Calculated properties

ordered Sb2Se2.25S0.75 (P-1), antimony 3d core state, reference: antimony, in space group 166 by r2SCAN meta-GGA => binding energy from the valence band top 528.52 eV, binding energy shift 0.32 eV, initial state part of the shift -0.30 eV, screening part of the shift 0.61 eV
BiSbTe3 (P2/m), bismuth 4f7/2 core state by HSE06 hybrid DFT => binding energy from the valence band top 156.38 eV
spinel Ni2GeO4, germanium 3d5/2 core state by HSE06 hybrid DFT => binding energy from the valence band top 29.14 eV
Cu2Ga2Se3S (C2), S 2p3/2 core level by HSE06 hybrid DFT => binding energy from the valence band top 161.64 eV
Cu2AlBS4 (I-4), B 1s core level, reference: ZrB2, in space group 191 by r2SCAN meta-GGA => binding energy from the valence band top 190.06 eV, binding energy shift 2.16 eV, initial state part of the shift 1.77 eV, screening part of the shift 0.40 eV
ordered In0.125Al0.875N (Cm), aluminum 2p core state, reference: aluminium, in space group 225 by r2SCAN meta-GGA => binding energy from the valence band top 71.55 eV, binding energy shift -1.15 eV, initial state part of the shift -2.96 eV, screening part of the shift 1.80 eV
Hf3ZrO8 (P1), O 1s core level, reference: IrO2, in space group 136 by r2SCAN meta-GGA => binding energy from the valence band top 528.01 eV, binding energy shift -1.99 eV, initial state part of the shift -3.60 eV, screening part of the shift 1.61 eV
ordered AgInSe0.5S1.5 (C2), indium 3d5/2 core state by HSE06 hybrid DFT => binding energy from the valence band top 441.45 eV
MnSiO3 (P21/c), Si 2p core level, reference: silicon, in space group 227 by r2SCAN meta-GGA => binding energy from the valence band top 101.77 eV, binding energy shift 2.98 eV, initial state part of the shift 0.84 eV, screening part of the shift 2.14 eV
MgZn3O4 (Pmn21), Mg 2p core level, reference: magnesium, in space group 194 by r2SCAN meta-GGA => binding energy from the valence band top 47.88 eV, binding energy shift -1.62 eV, initial state part of the shift -3.75 eV, screening part of the shift 2.14 eV
cubic pyrochlore Nb2Ca2O7, calcium 2p core state, reference: calcium, in space group 225 by r2SCAN meta-GGA => binding energy from the valence band top 344.53 eV, binding energy shift -1.67 eV, initial state part of the shift -4.13 eV, screening part of the shift 2.46 eV
ZrSe3 (P21/m), zirconium 3d5/2 core state by HSE06 hybrid DFT => binding energy from the valence band top 178.95 eV
ZnInGaO4 (Cmcm), In 3d5/2 core level by HSE06 hybrid DFT => binding energy from the valence band top 439.61 eV
B1 PbS, sulfur 2p3/2 core state by HSE06 hybrid DFT => binding energy from the valence band top 160.51 eV
ordered Ge0.25Si0.75O2 (P3221), germanium 3d core state, reference: germanium, in space group 227 by r2SCAN meta-GGA => binding energy from the valence band top 28.87 eV, binding energy shift -0.49 eV, initial state part of the shift -2.17 eV, screening part of the shift 1.68 eV
ordered In0.5Ga1.5O3 (P-1), oxygen 1s core state by HSE06 hybrid DFT => binding energy from the valence band top 526.87 eV
tetragonal WBaO4, barium 3d5/2 core state by HSE06 hybrid DFT => binding energy from the valence band top 772.64 eV
SrGaO4B (Pccn), boron 1s core state by HSE06 hybrid DFT => binding energy from the valence band top 188.00 eV
Hf3SiO8 (I-42m), Si 2p3/2 core level by HSE06 hybrid DFT => binding energy from the valence band top 98.66 eV
BaY2S4 (Pnma), Y 3d5/2 core level by HSE06 hybrid DFT => binding energy from the valence band top 154.90 eV
ZnC4N6 (Pnma), nitrogen 1s core state, reference: TiN, in space group 225 by r2SCAN meta-GGA => binding energy from the valence band top 397.39 eV, binding energy shift 0.22 eV, initial state part of the shift -2.24 eV, screening part of the shift 2.46 eV
VP2O7 (P21), oxygen 1s core state by HSE06 hybrid DFT => binding energy from the valence band top 528.24 eV
ordered ZnTe0.25Se0.75 (P-43m), zinc 2p3/2 core state by HSE06 hybrid DFT => binding energy from the valence band top 1018.45 eV
PX-phase TiPbO3, titanium 2p core state, reference: titanium, in space group 194 by r2SCAN meta-GGA => binding energy from the valence band top 455.24 eV, binding energy shift 1.44 eV, initial state part of the shift -0.41 eV, screening part of the shift 1.86 eV